Computed values

Crystal & Space group & Case & Theory & Remark & Result \\
\hline
Al$_2$GeO$_5$ & Pnnm, orthorhombic & point defect Co$_\text{i}$ & r²SCAN & with one Ge atom pushed out of its site, with the framework broken & E$_b$ of one added Co atom -3.07 eV \\
MgCdZn$_2$Se$_4$ & I-42m, tetragonal & point defect Ag$_\text{i}$ & r2SCAN+rVV10 & may include the filling of a band & E$_b$ of one added Ag atom -2.50 eV \\
TiMoB & Cmcm, orthorhombic & (010) face & r²SCAN & - & hydrogen adsorption energy calculated with the r²SCAN functional -0.81 eV; E$_{ads}$ of OH (r2SCAN) -1.865 eV; E$_{ads}$(H) − E$_{ads}$(OH) (r²SCAN) 1.06 eV \\
Fe$_3$Pd$_8$ & C2/m, monoclinic & - & r²SCAN & - & formation enthalpy -0.15 eV atom⁻¹ \\
Zr$_2$Ni$_3$Si$_4$ & Cmce, orthorhombic & - & GGA-PBEsol & - & formation enthalpy -0.89 eV atom⁻¹ \\
Y2SiTe & R-3m & - & HSE & - & ρ$_{calc}$ 5.07 g cm⁻³; decomposition energy (negative if stable) 16 meV atom⁻¹ \\
Sc4Pd3Cu & P4/mmm & - & r²SCAN & - & shear modulus G 44 GPa; Young's modulus 117 GPa \\
CuCd$_2$GaTe$_4$ & Pmn2$_1$, orthorhombic & - & r2SCAN+rVV10 & - & atomic volume 30.6 A^3/atom \\